Calculated properties

| crystal | symmetry | functional | result |
|---|---|---|---|
| Rh2IrAl3 | P4/mmm | r2SCAN | imaginary part of the interband dielectric function at 0.5 eV 21; imaginary part of the interband dielectric function at 0.75 eV 23; imaginary part of the interband dielectric function at 1 eV 23; imaginary part of the interband dielectric function at 1.25 eV 21; imaginary part of the interband dielectric function at 1.5 eV 18; imaginary part of the interband dielectric function at 2 eV 14 |
| La2InSb | Cmcm | r²SCAN+rVV10 | imaginary part of the interband dielectric function at 0.5 eV 14; imaginary part of the interband dielectric function at 0.75 eV 13; imaginary part of the interband dielectric function at 1 eV 12; imaginary part of the interband dielectric function at 1.25 eV 13; imaginary part of the interband dielectric function at 1.5 eV 12; imaginary part of the interband dielectric function at 2 eV 14 |
| NbNiRuGa | I-4m2 | r2SCAN | imaginary part of the interband dielectric function at 0.5 eV 48; imaginary part of the interband dielectric function at 0.75 eV 44; imaginary part of the interband dielectric function at 1 eV 28; imaginary part of the interband dielectric function at 1.25 eV 32; imaginary part of the interband dielectric function at 1.5 eV 37; imaginary part of the interband dielectric function at 2 eV 33 |
| SrPt3Ge2 | P6/mmm | r2SCAN | imaginary part of the interband dielectric function at 0.5 eV 51; imaginary part of the interband dielectric function at 0.75 eV 41; imaginary part of the interband dielectric function at 1 eV 26; imaginary part of the interband dielectric function at 1.25 eV 23; imaginary part of the interband dielectric function at 1.5 eV 17; imaginary part of the interband dielectric function at 2 eV 12 |
| HfZr2Au | P4mm | r2SCAN | imaginary part of the interband dielectric function at 3 eV 14; imaginary part of the interband dielectric function at 5 eV 7.4 |
| ZrPt4In | Cmcm | r2SCAN | imaginary part of the interband dielectric function at 3 eV 22; imaginary part of the interband dielectric function at 5 eV 9.0 |
| Rh5PdAl4 | P4/mmm | r2SCAN | imaginary part of the interband dielectric function at 3 eV 12; imaginary part of the interband dielectric function at 5 eV 5.1 |
| CaIrZnIn | C2/m | r2SCAN | imaginary part of the interband dielectric function at 0.5 eV 69; imaginary part of the interband dielectric function at 0.75 eV 42; imaginary part of the interband dielectric function at 1 eV 26; imaginary part of the interband dielectric function at 1.25 eV 22; imaginary part of the interband dielectric function at 1.5 eV 22; imaginary part of the interband dielectric function at 2 eV 18 |
| Ba2Ca2Ni3C5 | C2/m | r2SCAN | imaginary part of the interband dielectric function at 3 eV 6.6; imaginary part of the interband dielectric function at 5 eV 3.8 |
| Ba2Pd4InSn | P-3m1 | r2SCAN | imaginary part of the interband dielectric function at 0.5 eV 30; imaginary part of the interband dielectric function at 0.75 eV 17; imaginary part of the interband dielectric function at 1 eV 13; imaginary part of the interband dielectric function at 1.25 eV 8.7; imaginary part of the interband dielectric function at 1.5 eV 6.8; imaginary part of the interband dielectric function at 2 eV 6.7 |
| MgIn3Ga4 | C2/m | r2SCAN | imaginary part of the interband dielectric function at 3 eV 6.6; imaginary part of the interband dielectric function at 5 eV 1.6 |
| Li5Sr2Ag5 | Pmmm | r2SCAN | imaginary part of the interband dielectric function at 3 eV 1.9; imaginary part of the interband dielectric function at 5 eV 2.7 |